Calculated properties

compound  case  method  remark  NQCC C_Q for ¹⁷O [MHz]
a-InGaZnO4 (cooling rate 270 K/ps)  O atom (bonded to 1 In and 3 Zn; 2.84 Å from the defect) at an O vacancy holding one H (charge +1; as H on metal; the missing O was bonded to 1 In, 1 Ga and 2 Zn; nearest metals Zn at 1.6 Å, In at 2.2 Å, Zn at 2.6 Å, Ga at 3.1 Å and In at 3.4 Å)  LAK on r²SCAN geometries  such values missed their lab check; a learned potential made the glass; includes a lasting rearrangement of the glass  2.26